Calculated properties

compound  symmetry  system  functional  average DOS within approximately ±0.4 eV of the Fermi level [states/eV per atom]
BaMgCu2Si2  P-3m1  -  optB88-vdW  0.472
TaNb2Rh3  P4/mmm  neutral O interstitial, 24-atom cell  DFT (LDA)  0.745
IrB3  P63/mmc  -  DFT-HSE06  0.312
SrRh2SiAs  I4mm  neutral H interstitial, 25-atom cell  r2SCAN+SOC  0.504
Zr2RhPt3Si4  P-4m2  -  MS-B86bl  0.243
Ti4O  Pmmm  -  DFT (LDA)  0.752
Rh3Pd  I4/mmm  neutral Pd vacancy, 32-atom cell  MGGAC  1.443
LaZr15Si8  Imm2  -  DFT-r2SCAN  0.609
Zr5C2N3  I4/mmm  neutral carbon-site vacancy, supercell size: 50 atoms  DFT-HSE06  0.217
TiCu2Al  Fm-3m  germanium incorporated on the titanium sublattice, 1 out of 8  SG4  0.384
W4Rh5Zn  P4/mmm  -  DFT (LDA)  0.536
Sr2Pt4Ga3Bi  C222  -  OFR2  0.445
LaPtBN  P4/nmm  zirconium incorporated on the lanthanum sublattice, 1 out of 8  TM  0.317
Sc4FeRuPd2  P4/mmm  -  TM  0.393
TaVB3  Cmcm  neutral boron-on-vanadium antisite, supercell size: 50 atoms  r2SCAN+SOC  0.298
La9ScSn2  P4/mmm  -  HISS  1.066